Calculated properties

clean α-Al₂O₃(0001), surface Al atom (bonded to 3 O, and to F of the adsorbate; 0.3 Å above the adsorbate-free surface's top heavy atom; one of 3 alike) beside the adsorbed product of the step WF5* → WF4* + F* (earlier: WF6 dissociates at its bond to F), adsorbed at an areal density of 0.73/nm²
functional: r2SCAN ΔSCF on r2SCAN+rVV10 geometries
remark: its lab check passed, but had no case like this; its calibration, in a metal, may not carry over; the product may have lower forms
Al 2p3/2 core-level binding energy (CLBE, from the surface's pre-adsorption vacuum level, aligned to one measured peak): 79.43 eV